First-principles data

At the vdW-DF-C09 level, PdSi2 (palladium silicide) [No. 225] shows a lowest optical phonon at the zone centre (negative if imaginary) of 245.0 cm⁻¹.
At the PBEsol level, the Zn-Al compound Zn3Al5 [No. 166] shows a lowest optical phonon at the zone centre (negative if imaginary) of 77.51 cm⁻¹, a resistivity from phonons at 300 K (in the basal plane) of 5.140 μΩ cm, a resistivity from phonons at 300 K (along c) of 4.519 μΩ cm, an electron-phonon coupling constant λ of 0.497 and an electrons' mean free path at 300 K of 13.52 nm.
According to PBEsol, AuGa2AlAs4 (gold gallium aluminum arsenide) [No. 121] has a lowest optical phonon at the zone centre (negative if imaginary) of 50.54 cm⁻¹.
According to PET-OMAD-S (machine-learned potential), TiW2C2 (titanium tungsten carbide) [No. 71] has a lowest optical phonon at the zone centre (negative if imaginary) of 135.8 cm⁻¹.